Ga2AgMg5 (Pbam) by r²SCAN => shortest Mg–Ag bond length 2.78 Å, shortest Mg–Ga bond length 2.87 Å
BaSnS2O8 (P-3) by r²SCAN => average Bader volume of Ba 24.0 Å^3, average Bader volume of Sn 22.3 Å^3, average Bader volume of S 3.6 Å^3, average Bader volume of O 16.7 Å^3
Y5PS4 (I4/m) by r²SCAN => 450 nm reflectance 5 %, 550 nm reflectance 54 %, 633 nm reflectance 79 %, 650 nm reflectance 81 %
YbCoO2H2Cl2 (Pm) by r²SCAN+U+rVV10 => volume 14 Å3/atom
Sc4TeS2 (Cmcm) by r²SCAN => Te-site V_zz -12.8 ×10²¹ V/m², Te quadrupolar asymmetry parameter η_Q 0.95, S-site V_zz -1.62 ×10²¹ V/m², S quadrupolar asymmetry parameter η_Q 0.33, S quadrupolar coupling constant C_Q (absolute value) 2.71 MHz, S NQR frequency ν_NQR (highest line) 1.38 MHz
C14H30CuN8O2S2 (P-1) by r²SCAN+rVV10 => volume 9 Å3/atom
C10H14N2O5 (P1) by r²SCAN+rVV10 => DOS effective mass m_d* of the conduction band 9.7 m_e, effective conduction band density of states (300 K) 7.6e+20 cm^-3, energy separation to the next conduction band 0.26 eV, hole effective mass 7.5 m_e, density of states effective mass of holes 9.1 m_e, effective density of states in the valence band at 300 K 6.9e+20 cm^-3
RuCrGdO6 (Cc) by r²SCAN+U => hole band mass in a direction inclined at 14° to [001] 3.2 m_e, hole effective mass m_h* at 14° from the (100) normal 4.0 m_e, hole mass along the b-axis 28 m_e
AgMg11La (C2/m) by r²SCAN => wavelength of the dip in R(λ) 510 nm, dip reflectivity R_dip 71 %
TlCs5Cl6 (C2/m) by r²SCAN+rVV10 shifted to the HSE06 gap => direct absorption edge (α = 1 μm⁻¹) 5.68 eV, calculated absorption edge offset above E_g 0.01 eV, direct absorption edge (α = 10 μm⁻¹) 5.77 eV, coefficient of direct absorption for 589 nm light 0.00 per μm, theoretical maximum power conversion efficiency of a 0.5 μm thick solar cell from direct absorption 0.0 %
CrLa2BaO5 (Immm) by r²SCAN+U => average Bader volume of Ba 25.1 Å^3, average Bader volume of La 18.4 Å^3, average Bader volume of Cr 9.7 Å^3, average Bader volume of O 14.3 Å^3
Na4H2O (Pbam) by HSE => calculated bandgap energy 3.5 eV
Rh6SmGe4 (P-6m2) by r²SCAN => Sm 5d orbital occupancy per atom 2.1, Sm 5d-band center vs. E_F (occupied states) -2.90 eV, Rh 4d orbital occupancy per atom 8.4, Rh 4d-band center vs. E_F (occupied states) -2.67 eV, Ge 4s orbital occupancy per atom 1.3, Ge 4s-band center vs. E_F (occupied states) -9.47 eV
Rb3NpO4(OH)2·3H2O (C2/c) by r²SCAN => splitting of the top two valence bands 0.00 eV
Zn4PdY5 (P4/mmm) by r²SCAN => formation enthalpy -0.5 eV per atom
Au5Pd2Y (Pbam) by r²SCAN => product of resistivity and electron mean free path along the least favourable axis 31.7 ×10⁻¹⁶ Ω m²
PdC10N2H10Cl4 (C2/m) by r²SCAN+rVV10 => formation enthalpy -0.2 eV per atom
CoFeCrSi (F-43m) by r²SCAN => shortest Cr–Co bond length 2.41 Å, shortest Cr–Fe bond length 2.41 Å, shortest Fe–Si bond length 2.41 Å
ZrAcSbO6 (P-31c) by HSE => calculated direct gap E_g^dir 5.18 eV, calculated energy gap including spin-orbit interaction 5.10 eV, calculated minimum vertical band gap in the presence of SOC 5.10 eV
Au2Y3 (P4/mbm) by r²SCAN => formation enthalpy -0.8 eV per atom
LiCl·H2O (Cmcm) by r²SCAN shifted to the HSE06 gap => direct absorption edge (α = 1 μm⁻¹) 6.99 eV, calculated absorption edge offset above E_g 0.05 eV, direct absorption edge (α = 10 μm⁻¹) 7.57 eV, coefficient of direct absorption for 589 nm light 0.00 per μm, theoretical maximum power conversion efficiency of a 0.5 μm thick solar cell from direct absorption 0.0 %
Np2O2S (P-3m1) by r²SCAN shifted to the HSE06 gap => calculated absorption edge offset above E_g 0.06 eV, direct absorption edge (α = 10 μm⁻¹) 2.23 eV, coefficient of direct absorption for 589 nm light 2.1 per μm, theoretical maximum power conversion efficiency of a 0.5 μm thick solar cell from direct absorption 20.0 %
NiCo3 (Pmmn) by r²SCAN => calculated bandgap energy 0.0 eV
Fe3LiO4 (P-1) by r²SCAN+U shifted to the HSE06 gap => long-wavelength index of refraction 2.42, high-frequency dielectric constant ε_∞ 5.85, n at 589 nm 2.51, static electronic birefringence 0.398, Δn(589 nm) 1.086, direct absorption edge (α = 1 μm⁻¹) 1.40 eV